Computed values

Calculations on Ba<sub>2</sub>Ag<sub>4</sub>InSn<sub>3</sub> (P-4m2, No. 115) with r2SCAN+rVV10+SOC yield an average volume per atom of 26.2 Å³ per atom.
Calculations on Ti<sub>3</sub>Nb<sub>4</sub>N<sub>7</sub> (R-3m, No. 166) (pressurized to 3 GPa) with DFT (PBEsol) yield a D(E) averaged from about 0.4 eV below to about 0.4 eV above E<sub>F</sub> of 0.435 states/eV per atom.
With LAK, we obtain for SrCu (Pm-3m, No. 221) (remark: doubtful: it includes the strain energy of another functional's geometry) an E<sub>form</sub> of 0.07 eV per atom.
With HSE06 hybrid DFT, we obtain for HfSn<sub>2</sub>WSe<sub>8</sub> (P3m1, No. 156) a computed VBM–CBM gap of 0.00 eV.
Calculations on LaAu<sub>2</sub>ZnGe (P4/nmm, No. 129) (lattice fixed to that of LaAu<sub>2</sub>ZnSn) with mBEEF (remark: doubtful) yield a D(E) averaged from about 0.2 eV below to about 0.2 eV above E<sub>F</sub> of 0.383 states/eV per atom.
With rev-vdW-DF2, we obtain for C<sub>18</sub>Br<sub>2</sub>F<sub>10</sub>N<sub>2</sub>S<sub>2</sub> (P2<sub>1</sub>/c, No. 14) (pressurized to 8 GPa) a computed VBM–CBM gap of 1.69 eV.
Calculations on ordered Sr<sub>0.75</sub>Ca<sub>0.25</sub>Se (Pm-3m, No. 221) with GW (G0W0@PBE) yield a computed VBM–CBM gap of 3.44 eV.
Calculations on Co<sub>2</sub>Pt (P-3m1, No. 164) with DFT (PBEsol) yield a density of 14.10 g/cc, an average nearest-neighbour interatomic distance of 2.470 Å, a lattice constant a of 2.614 Å, a lattice parameter c of 6.227 Å and an average nearest-neighbor distance at the 12-coordinate Co site of 2.570 Å.
Calculations on Be<sub>4</sub>HgTe<sub>5</sub> (I-4m2, No. 119) with DFT (PBEsol) yield an E<sub>form</sub> of -0.27 eV per atom.
Calculations on Ag<sub>3</sub>Co<sub>5</sub> (Pmm2, No. 25) with r2SCAN meta-GGA (remark: doubtful: it includes the strain energy of another functional's geometry) yield an E<sub>form</sub> of 0.39 eV per atom.
Calculations on FePt<sub>3</sub>Mg<sub>2</sub> (P4/mmm, No. 123) with r2SCAN meta-GGA yield a net spin moment of 0.65 μB per atom.
With r2SCAN meta-GGA, we obtain for NbMnRhAl (F-43m, No. 216) a density of 8.266 g/cc, an average nearest-neighbour interatomic distance of 2.627 Å, a lattice constant a of 6.066 Å and an average nearest-neighbor distance at the 8-coordinate Rh site of 2.627 Å.